Q: What does r²SCAN give for an O atom (bonded to 2 In and 2 Zn; 3.55 Å from the defect) at interstitial H (charge -1; as a hydroxyl; nearest metals Ga at 2.2 Å, Ga at 2.5 Å, Ga at 2.7 Å, Zn at 2.8 Å and In at 3.0 Å) in a-InGaZnO₄ (remark: such values missed their lab check; a learned potential made the glass; metals trap two of the electrons, and in HSE06 such forms are almost never as stable as charge +1; includes a lasting rearrangement of the glass)?
A: The ¹⁷O quadrupole coupling C_Q (eQV_zz/h) is 1.60 MHz and the quadrupole asymmetry parameter η is 0.19.